Task: estimate the HSE06-D3//r²SCAN+rVV10 result for atomic N adsorbed on α-cristobalite SiO2(101) with 4.9 F per nm² (coverage 0.61 per nm²) (remark: not checked against measurements; at best metastable, as a reacted form is lower in r2SCAN+rVV10; a bond of the surface opens).
Answer: E_ads (negative for stable adsorption) -0.21 eV and adsorption energy using one-half the total energy of free N2 as the zero 4.70 eV

Task: estimate the rev-vdW-DF2 result for SiH2I2 adsorbed on Si-terminated CoSi2(111) precovered with 16.1 Si per nm² (1.12 nm² cell) (remark: this method missed its lab check on clean surfaces).
Answer: adsorption energy (negative values indicate binding) -0.52 eV and coverage-induced change in adsorption energy from the clean surface (positive if weaker) 0.01 eV

Task: estimate the r²SCAN+rVV10//rev-vdW-DF2 result for the BH2OH/Mo(321) adsorption system (remark: the same calculation in rev-vdW-DF2 missed its lab check).
Answer: adsorption energy (negative values indicate binding) -2.35 eV and E_f [BH3(g)/H2O(g)/H2(g) reference] -3.76 eV

Task: estimate the ωB97M-V//r²SCAN+rVV10 result for Al(NMe2)3 adsorbed on amorphous Al2O3 with 7.2 OH per nm² (coverage 0.90 per nm², intact) (remark: not checked against measurements; one small patch, and a learned potential made the glass; counts from the monomer, though the vapour can be largely dimers; the surface is metastable, as it has a lower form; at best metastable, as a reacted form is lower in r2SCAN+rVV10; a bond of the surface opens).
Answer: E_ads (negative for stable adsorption) -2.51 eV

Task: estimate the r²SCAN+rVV10 result for WCl6 adsorbed on bare TiN(100) (coverage 0.86 per nm², intact) (remark: this method missed its lab check; at best metastable, as a reacted form is lower in r2SCAN+rVV10).
Answer: E_ads (negative for stable adsorption) -4.71 eV

Q: What does vdW-DF2 give for C2H6 adsorbed on θ-TaN(0001), with a full layer of NH in the places of the next N (coverage 1.12 per nm², intact) (remark: not checked against measurements; an idealized termination)?
A: The E_ads (negative for stable adsorption) is -0.23 eV.

Task: estimate the r²SCAN+rVV10//rev-vdW-DF2 result for adsorbed MoF4 on Si-terminated Mo3Si(110) (remark: the same calculation in rev-vdW-DF2 missed its lab check; a bond is so stretched that an adsorbate may be little more than its pieces).
Answer: adsorption energy (negative values indicate binding) -3.32 eV and formation energy with Mo(s), HF(g) and H2(g) as reference states -3.33 eV

Task: estimate the rev-vdW-DF2 result for the CH3CH2CH3/W(110) adsorption system (remark: this method missed its lab check).
Answer: adsorption energy (negative values indicate binding) -0.38 eV and formation energy relative to CH4(g) and H2(g) 0.96 eV

Q: What does RPBE//rev-vdW-DF2 give for adsorbed CH4 on Al-terminated Al3Ti(110) (remark: the same calculation in rev-vdW-DF2 missed its lab check)?
A: The adsorption energy (negative values indicate binding) is 0.05 eV.

Q: What does optB88-vdW//rev-vdW-DF2 give for adsorbed CH3CH(CH3)CH(CH3)CH3 on Al-terminated RuAl(100) (remark: the same calculation in rev-vdW-DF2 missed its lab check)?
A: The adsorption energy (negative values indicate binding) is -0.61 eV and the formation energy relative to CH4(g) and H2(g) is 2.56 eV.

Task: estimate the rev-vdW-DF2//r²SCAN+rVV10 result for Si(OEt)4 adsorbed on a free monolayer of h-BN (molecular adsorption, coverage 0.74 nm⁻²) (remark: not checked against measurements).
Answer: E_ads (negative for stable adsorption) -0.66 eV

Q: What does HSE06-D3//r²SCAN+rVV10 give for InMe3 adsorbed on hydroxylated hexagonal La2O3(0001), with 10.0 OH per nm² (coverage 0.83 per nm², intact) (remark: not checked against measurements; one of several forms of this termination; the surface is metastable, as it has a lower form; a bond of the surface opens)?
A: The E_ads (negative for stable adsorption) is -1.75 eV.

Task: estimate the ωB97M-V//r²SCAN+rVV10 result for TiF4 adsorbed at the hydroxylated (001) surface of anatase TiO2, with a terminal OH density of 4.7 nm⁻² (molecular adsorption, coverage 0.78 nm⁻²) (remark: not checked against measurements; partly dissociated, with a bond stretched by over 18%; the real surface's reconstruction is left out).
Answer: E_ads (negative for stable adsorption) -1.45 eV

Q: What does RPBE//rev-vdW-DF2 give for SiF3CH3 on the Si-terminated PtSi(011) surface (axes b < a < c) (remark: the same calculation in rev-vdW-DF2 missed its lab check)?
A: The adsorption energy (negative values indicate binding) is 0.13 eV and the formation energy ΔE_f with respect to gaseous CH4, SiH4, HF and H2 is -3.24 eV.

Q: What does ωB97M-V//r²SCAN+rVV10 give for H2O2 on the 2×1 reconstructed Si(100) surface terminated by one Cl per dimer atom (molecular adsorption, coverage 0.85 nm⁻²) (remark: not checked against measurements; at best metastable, as a reacted form is lower in r2SCAN+rVV10)?
A: The E_ads (negative for stable adsorption) is -0.34 eV.

Task: estimate the rev-vdW-DF2//r²SCAN+rVV10 result for acetic acid adsorbed on bare bixbyite In2O3(111) (molecular adsorption, coverage 0.56 nm⁻²) (remark: at best metastable, as a reacted form is lower in r2SCAN+rVV10).
Answer: E_ads (negative for stable adsorption) -0.78 eV

Task: estimate the r²SCAN+rVV10//rev-vdW-DF2 result for HCl* on Ni/Si-terminated NiSi(111) (remark: the same calculation in rev-vdW-DF2 missed its lab check).
Answer: adsorption energy (negative values indicate binding) -0.29 eV

Task: estimate the HSE06-D3//r²SCAN+rVV10 result for NH3 adsorbate on non-crystalline Ta2O5 with an areal density of 4.7 OH groups per nm² (molecular adsorption, coverage 0.79 nm⁻²) (remark: not checked against measurements; one small patch, and a learned potential made the glass; the surface is metastable, as it has a lower form).
Answer: E_ads (negative for stable adsorption) -1.12 eV

Q: What does rev-vdW-DF2//r²SCAN+rVV10 give for MoCl5 adsorbed on hydroxylated rutile SnO2(110), with 4.7 terminal OH and 4.7 bridging OH per nm² (coverage 0.78 per nm², intact) (remark: not checked against measurements; depends on the slab's thickness)?
A: The E_ads (negative for stable adsorption) is -0.98 eV.

Q: What does RPBE//rev-vdW-DF2 give for SiI4 on Si-terminated tetragonal MoSi2(112) (remark: the same calculation in rev-vdW-DF2 missed its lab check; an adsorbate has partly split; some starts fell apart, so it may be short-lived)?
A: The adsorption energy (negative values indicate binding) is -0.79 eV and the E_f [HI(g)/SiH4(g)/H2(g) reference] is -3.11 eV.

Task: estimate the RPBE//rev-vdW-DF2 result for SiI2* on Co/Si-terminated CoSi(100) (remark: the same calculation in rev-vdW-DF2 missed its lab check; some starts fell apart, so it may be short-lived).
Answer: adsorption energy (negative values indicate binding) -2.39 eV and E_f [HI(g)/SiH4(g)/H2(g) reference] -2.42 eV

Q: What does RPA@PBEsol//r²SCAN+rVV10 give for CH4 on clean Ge(100)-p(2×2) with buckled dimers (molecular adsorption, coverage 0.78 nm⁻²) (remark: this method missed its lab check)?
A: The E_ads (negative for stable adsorption) is -0.12 eV.

Q: What does r²SCAN+rVV10 give for HfCp(NMe2)3 adsorbed on Ru(0001), with a full layer of H in fcc hollows (molecular adsorption, coverage 0.99 nm⁻²) (remark: not checked against measurements; at best metastable, as a reacted form is lower in r2SCAN+rVV10)?
A: The E_ads (negative for stable adsorption) is -1.05 eV.

Q: What does HSE06-D3//r²SCAN+rVV10 give for ZrCp(NMe2)3 adsorbed on bare monoclinic ZrO2(-111) (molecular adsorption, coverage 0.75 nm⁻²) (remark: not checked against measurements)?
A: The E_ads (negative for stable adsorption) is -3.03 eV.